Formula  Functional  Remark  Result
gas-phase reaction PH2(OiPr) → PH2(OH) + propene  transition-state theory on r2SCAN-D4//PBE0-D3(BJ)  not checked against measurements  decadic logarithm of k∞ in s⁻¹ at a temperature of 200 °C -9.8; decadic logarithm of k∞ in s⁻¹ at a temperature of 300 °C -5.6; decadic logarithm of k∞ in s⁻¹ at a temperature of 400 °C -2.7
the gas-phase ion-pair formation e⁻ + InF(NH2)2 → InF(NH2)⁺ + NH2⁻ + e⁻  ωB97M-V//ωB97X-D3(BJ)  not checked against measurements  thermodynamic threshold energy at 0 K 10.06 eV